crystal & symmetry & system & method & net magnetic moment μ [μB/atom] \\
\hline
Mo3Fe3AlGe & Pm & +2.4% biaxial strain in the (010) plane & DFT (PBEsol) & 0.80 \\